bare monoclinic HfO2(-111), Si atom (bonded to 2 H and 2 N, and to O of the surface) of intact adsorbed SiH2(NHtBu)2, coverage 0.76 per nm² / HSE06 ΔSCF on r2SCAN+rVV10 geometries (remark: not checked against measurements; at best metastable, as a reacted form is lower) / core-level Si 2p3/2 binding-energy shift (relative to Si bonded to 2 H and 2 N in gaseous SiH2(NHtBu)2): 0.59 eV